Computed values

r2SCAN meta-GGA predicts that a (001) slab of Hf3Be4H (hafnium beryllium hydride) (space group Imm2) (alternative termination) has a surface energy of 1.98 J/m2.